According to r2SCAN, Pt$_4$Ca$_2$Ge$_3$P [P$\bar{4}$m2] has a bare conduction-electron plasma energy E$_p$ of 4.62 eV, a minimum unscreened ħω_p over polarizations of 2.06 eV, a lowest-energy plasmon of 16.37 eV, a localised surface plasmon Q factor (−ε$_1$/ε$_2$) for 633 nm light of 0.58, an absorptance averaged over the solar spectrum in the opaque limit of 38 % and a daylight transmission at 10 nm thickness of 37 %. At the r2SCAN level, CuNi$_3$Sr$_2$Si$_2$ [P3m1] shows a bare conduction-electron plasma energy E$_p$ of 5.19 eV, a minimum unscreened ħω_p over polarizations of 0.78 eV, a lowest-energy plasmon of 12.54 eV, a localised surface plasmon Q factor (−ε$_1$/ε$_2$) for 633 nm light of 0.27, an absorptance averaged over the solar spectrum in the opaque limit of 41 % and a daylight transmission at 10 nm thickness of 41 %.